Calculated properties

| Formula | Symmetry | System | Method | Remark | Ge 2p BE shift vs. pristine crystal [eV] |
|---|---|---|---|---|---|
| diamond-cubic Ge | Fd-3m | B on Ge's site next to P on Ge's site, at the measured lattice, charge 0, atom: Ge with 1 P at 2.45 Å and 3 Ge at 2.46 to 2.49 Å, 2.4 Å from the defect | HSE06 ΔSCF on r2SCAN geometries | such values missed their lab check; one k-point can split like atoms by about 0.3 eV | 0.38 |